Simulation summary

[GGA-PBEsol] orthorhombic Ta₂NS (space group Amm2), uniaxial strain ∥ [010]: +2.4%: V/N = 13.9 Å3/atom
[SevenNet-l3i5 (machine-learned potential)] trigonal Al₃PAs₂ (space group P3m1): V/N = 22.5 Å3/atom